DFT results

In experiments on Ga2O3 (R-3c), the smallest direct gap is 5.32 eV (corundum). r2SCAN gives α-Ga2O3 (R-3c) a calculated direct gap E_g,dir of 3.717 eV.

r2SCAN predicts that BaCdOPo (P63mc) (remark: doubtful) has a total (electronic + ionic) dielectric constant of 13.1.

As measured, SiO2 (amorphous, vitreous silica) at ambient pressure has a static permittivity of 3.75. r2SCAN predicts that SiO2 (P21) (at 16 GPa) has a total (electronic + ionic) dielectric constant of 4.7.

MS2 gives WIr2 (Cmcm) an electronic density of states near the Fermi level (within about 0.2 eV) of 0.554 states/eV per atom.